- 4H-SiC [P63mc], Cl on C's site next to interstitial H, on the quasi-cubic site of C, net spin 1 μB at charge +1 and 0 μB at charge 0, in a metastable form at charge 0: HSE06 + one-dimensional multiphonon theory (remark: depends on the cell's size; near or past the s-wave limit, so it only shows fast capture; such values missed their lab check badly, and real capture can be far faster) electron capture cross section by direct multiphonon emission at room temperature for the defect in charge state +1 2.4e-13 cm², electron capture cross section by direct multiphonon emission at 150 K for the defect in charge state +1 4.5e-13 cm², electron capture cross section by direct multiphonon emission at 450 K for the defect in charge state +1 1.7e-13 cm², nonradiative electron capture coefficient at room temperature, direct multiphonon emission, for a center initially in charge state +1 4.7e-06 cm³/s, activation energy of the electron capture cross-section near 300 K, charge state +1 -0.02 eV